DFT results

Ga3InSb4 under −0.8% strain | golden rule on k·p from HSE with spin-orbit coupling, exact exchange interpolated by composition | radiative coefficient B: 0.805 10⁻¹⁰ cm³/s
LiPaRh2 (Fm-3m) | DFT (r2SCAN) | magnetic moment: 0.00 μB/atom
Li2PdF4 (P21/c, no. 14) | r²SCAN+rVV10 (remark: or more) | electron mass in the heaviest direction: 50 mₑ
HoNiAl4 (Cmcm) | DFT (r2SCAN) | formation energy: -0.59 eV/atom
4H polytype of SiC containing 10^19.55 Al dopant atoms/cm³ after growth at 1700 °C in a 10^0 bar hydrogen ambient with anion share 1 | VASP (PBEsol with hybrid band edges) (remark: hydrogen from H2 or its compound with the anion, whichever gives it the lower chemical potential) | log10 of the holes per cm³: 17.11 | acceptor level: 0.354 eV | log10 of the compensating charge per cm³: 16.72 | supersaturation: -0.0596 eV
Ca3V2O8 (C2/m) | DFT (r2SCAN) | depth of the self-trapped electron's level: 2.01 eV | electron self-trapping energy: 0.84 eV
UPoO (P4/nmm, no. 129) | DFT (r2SCAN) (remark: the magnetic order is undecided) | magnetic moment: 0.67 μB/atom
PbHfF8 (I-4m2) | r²SCAN+rVV10 | density: 7.28 g/cm³ | energy above competing phases: 23 meV/atom | cohesive energy: 4.78 eV/atom
NV⁻ in 3C-SiC at (−1, −1, +2)% strain | VASP (PBE, k-mesh) | zero-phonon line: 1.050 eV | Stark dipole along z: -0.222 D
Pd3Bi2P (Cmc21, no. 36) | DFT (r2SCAN) | volume: 19.8 Å³/atom
LaZrTa5W3 (P4/nmm), (001) surface | DFT (r2SCAN) | surface energy: 0.73 J/m2
4H-SiC with aluminum and tin doping concentrations of 10^17.5 and 10^17.2 cm^-3, respectively, grown at 1950 °C, an anion share of 1 and a hydrogen pressure of 10^−1 bar | Our DFT code (r²SCAN) (remark: hydrogen from H2 or its compound with the anion, whichever gives it the lower chemical potential) | log10 of the holes per cm³: 17.09 | acceptor level: 0.160 eV | log10 of the compensating charge per cm³: 12.99 | supersaturation: 0.0458 eV
NbRh3 (P63/mmc, no. 194) | DFT-PBE | density: 11.31 g/cm³ | energy above competing phases: 13 meV/atom | cohesive energy: 6.57 eV/atom | states at Fermi level: 0.66 per eV per atom
Ac2PoO2 (I4/mmm, no. 139), (105) face | r²SCAN+rVV10 | surface energy: 0.88 J/m2
CaPdH2 (P4/mmm, no. 123), (112) face | r²SCAN+rVV10 | work function: 2.96 eV
Tl3GaS3 (Cmc21, no. 36) | hybrid DFT (HSE06) | calculated least direct gap: 1.86 eV
Li2Ba2P (P63/mmc, no. 194) | DFT (r2SCAN) | magnetic moment: 0.00 μB/atom
KPt2Si2 (I4/mmm, no. 139) | DFT-PBE | volume: 19.6 Å³/atom
α-AgGaO2 (R-3m), (01-12) surface | DFT (r2SCAN) | ionization potential: 5.48 eV
Na8(O2)(PO4)2 (C2) | DFT-PBEsol | magnetic moment: 0.00 μB/atom
ScGaS3 (P-3m1, no. 164) | r²SCAN+rVV10 | density: 3.23 g/cm³ | energy above competing phases: 38 meV/atom | cohesive energy: 4.77 eV/atom
Ba2LuTaO6 (Fm-3m), neutral O vacancy, O-rich | DFT (r2SCAN) | formation energy: 6.93 eV
iron mononitride (P63mc, no. 186) | DFT (r2SCAN) | largest atomic moment: 3.23 μB | magnetisation: 0.00 T | lead of parallel spins over the best other order: -450 meV per magnetic atom
Al2O3: α-Al2O3 with 4 N added and 2 O removed, in charge state −2, structure 01bd7c | Our DFT code (PBEsol) | energy from the start: -0.68 eV